Calculated properties

silicon dangling bond with two O back-bonds and one Si back-bond near the SiO2/Si(001) interface (model no. 2), 0.9 Å into the amorphous SiO2 from interface 1, total charge +1, reaction: Si-H + H in a bond of the channel → bare Si + H2 / r²SCAN (remark: one path at one site in one model; the bonds that change differ from those named; the same calculation in HSE06 missed its lab check) / energy of the initial state with respect to a lone neutral dangling bond, a free H2 molecule and a hole at the Si VBM: -0.46 eV / energy at the top of the reaction barrier, taking an isolated uncharged dangling bond plus free H2 plus a hole at the silicon valence-band top as zero: 0.91 eV
trivalent Si center back-bonded to two N atoms and one O atom near the Si(001)/Si4O5N2 interface, 1.9 Å into the amorphous Si4O5N2 from interface 1, total charge +1, reaction: Si-H + H on an anion → bare Si + H2 / HSE06 (remark: one path at one site in one model; the bonds that change differ from those named; the reactants have a lower arrangement; not checked against measurements) / energy of the initial state with respect to a lone neutral dangling bond, a free H2 molecule and a hole at the Si VBM: -1.06 eV
near-interface Si DB (back bonds to 2 Si + 1 O) in HfO2/SiO2/Si(001) model 2, 0.5 Å into the Si from interface 1, the upper (001) face of Si against SiO2, total charge +1, reaction: Si-H + H on an anion → bare Si + H2 / r²SCAN (remark: one path at one site in one model; the reactants have a lower arrangement; the same calculation in HSE06 missed its lab check) / energy of the initial state with respect to a lone neutral dangling bond, a free H2 molecule and a hole at the Si VBM: -0.08 eV
trivalent Si center back-bonded to two N atoms and one O atom near the Si(001)/Si2N2O interface, 3.5 Å into the amorphous Si2N2O from interface 1, total charge +1, reaction: among the atoms of Si-H + H on an anion, a step that breaks O-H and forms H-H / HISS (remark: one path at one site in one model; the H2 is bound to the site; not checked against measurements) / energy of the initial state with respect to a lone neutral dangling bond, a free H2 molecule and a hole at the Si VBM: -0.88 eV
a Si dangling bond (backed by two Si and one O) near the interface of HfO2 on Si(001), 0.4 Å into the Si from interface 1, the upper (001) face of Si against HfO2, total charge +1, reaction: among the atoms of Si-H + H in a bond of the channel, a step that breaks Si-H, Si-O and Si-H and forms Si-Si, Si-H, O-H and Hf-O / HSE06 (remark: one path at one site in one model; not checked against measurements) / energy of the initial state with respect to a lone neutral dangling bond, a free H2 molecule and a hole at the Si VBM: -2.47 eV / final-state energy relative to the isolated neutral dangling bond, gas-phase H2 and a hole at the Si VBM: -1.68 eV
trivalent Si center back-bonded to two Si atoms and one O atom near the Si(001)/Al2O3 interface, 0.6 Å into the Si from interface 1, the upper (001) face of Si against Al2O3, total charge +1, reaction: Si-H + H in a bond of the channel → bare Si + H2 / HISS (remark: one path at one site in one model; an end point may not be fully relaxed; the same calculation in HSE06 missed its lab check) / energy of the initial state with respect to a lone neutral dangling bond, a free H2 molecule and a hole at the Si VBM: -0.88 eV